DFT results

crystal & symmetry & theory & result & measured \\
\hline
rhombohedral SbTe3 & R-3m, No. 166 & optB86b-vdW & heat of formation -0.05 eV atom⁻¹ & - \\
AgCdI3 & Cc & DFT-PBEsol & heat of formation -0.40 eV atom⁻¹ & - \\
rhombohedral yttria & R-3c, No. 167 & DFT-PBEsol & calculated energy band gap 4.41 eV & Y2O3 (Ia-3): band gap = 5.5 eV \\
monoclinic iodyl fluoride & Cc, No. 9 & DFT-HSE06 & calculated energy band gap 4.12 eV & - \\
tetragonal NdRu2Ir2B4 & P-4, No. 81 & r2SCAN+rVV10 & heat of formation -0.60 eV atom⁻¹ & - \\
tetragonal SrY3As3 & P4/mmm, No. 123 & r2SCAN+rVV10 & magnetization M 0.07 μB/atom & - \\
rocksalt lithium hydride & - & the Bethe-Salpeter equation (on r2SCAN's bands) & S1 exciton binding energy (BSE) 0.340 eV; energy offset ΔE of the lowest optically bright exciton from the lowest singlet state 0.000 meV; total oscillator strength f_tot of the first bright exciton 9.57 per nm³; lowest bright exciton oscillator strength for optimally polarised light 9.6 per nm³ & exciton binding energy = 40 meV (single crystal, luminescence temperature quenching) \\
monoclinic WSb2O6 & P21, No. 4 & at 0 K, r2SCAN & largest linear electro-optic coefficient at constant strain 12.91 pm/V; constant-strain EO figure of merit n³r in the most favorable direction 149.1 pm/V; maximum clamped EO figure of merit n³r/εr (εr in the field direction) 6.86 pm/V & - \\
tetragonal SrIn4I6 & P4/mnc, No. 128 & r2SCAN+rVV10 & heat of formation -0.86 eV atom⁻¹ & - \\
triclinic MoO2(OH) & P1, No. 1 & DFT-HSE06 & calculated energy band gap 1.28 eV & - \\
hexagonal ThRh3Ga2 & P6/mmm, No. 191 & r2SCAN+rVV10 & volume per atom 17.0 Å^3/atom & - \\
hexagonal LaMgSnH & P-6m2, No. 187 & an independent-particle absorption spectrum (r2SCAN, shifted to G0W0's gap) & spread of the absorption onset energy E_onset between polarisations 0.12 eV; theoretical maximum solar cell efficiency for a film 500 nm thick 13.8 %; absorption coefficient at 1064 nm 0.71 per μm; birefringence (λ = 1064 nm) 0.233; 1064 nm refractive index 4.98; calculated energy of the absorption threshold above the fundamental gap 0.66 eV & - \\
YIrH4 & Cmcm & DFT-PBEsol & density 8.72 g/cm3; electronic density of states at the Fermi level N(EF) 0.23 per eV per atom & - \\
Cs2HgCdBr6 & P-3m1 & DFT-HSE06 & calculated Eg^dir 2.97 eV & - \\
tetragonal Ca2PdH4 & I4/mmm, No. 139 & r2SCAN+rVV10, from the Fermi surface & direction-averaged plasma frequency 4.53 eV & - \\
cubic Mg2PdZn & Fm-3m, No. 225 & DFT-r2SCAN & heat of formation -0.42 eV atom⁻¹ & - \\